K3As7 [R3m, #160]
functional: r2SCAN+rVV10
density: 3.17 g/cm3
E_coh: 2.76 eV/atom

caesium chromium triiodide [P63/mmc, #194]
functional: r2SCAN
formation enthalpy: -1.10 eV/atom

dicesium chromium tetrachloride [Cmce, #64]
functional: r2SCAN+U+rVV10
remark: the magnetic order is undecided
net magnetic moment μ: 0.57 μ_B/atom

NiCoS4 [P21/c, #14]
functional: r2SCAN
computed bandgap: 0.00 eV

C6O2N4S2 [P-1, #2]
functional: r2SCAN+D4
formation enthalpy: 0.04 eV/atom

AgBiO2 [P21/m, #11]
functional: r2SCAN
density: 8.09 g/cm3
energy above the convex hull of competing phases: 13 meV per atom
E_coh: 3.56 eV/atom

marcasite-type RuSb2 [Pnnm]
functional: r2SCAN
density: 8.87 g/cm3
energy above the convex hull of competing phases: -139 meV per atom
E_coh: 4.08 eV/atom
experimental value: density = 9.063 g/cm³ (loellingite, 298 K)

CuMoCl4 [P21/c, #14]
functional: r2SCAN+U+rVV10
largest local moment: 2.16 μB
Js: 0.00 T
energy change from FM to the most stable non-FM ordering: -1 meV per magnetic atom

Tl2PtBrCl3 [Amm2, #38]
functional: r2SCAN+rVV10
volume: 30.3 Å³ per atom

Mn4SbTe3 [P63/mmc]
functional: r2SCAN
net magnetic moment μ: 0.00 μ_B/atom

anatase (titania)
functional: r2SCANh
computed bandgap: 3.40 eV
experimental value: band gap = 3.2 eV (anatase, bulk)

Rh2ZrAl [Fm-3m, #225]
functional: r2SCAN
formation enthalpy: -1.03 eV/atom

CrTi2S4 [C2/m, #12]
functional: r2SCAN
volume: 17.0 Å³ per atom

sodium zinc orthosilicate [Pc, #7], ion: Na, by: vacancy, directions: 1
functional: r2SCAN (on a learned potential's structures, which DFT didn't relax again where its forces were small, with any size correction from that potential's own relaxations)
diffusion barrier of sodium vacancies along the easiest route: 0.30 eV

cesium hexachloroantimonate(V) [R-3, #148]
functional: r2SCAN
density: 3.15 g/cm3
energy above the convex hull of competing phases: 14 meV per atom
E_coh: 2.68 eV/atom

KSc2InTe4 [C2/m, #12]
functional: HSEsol
formation enthalpy: -1.22 eV/atom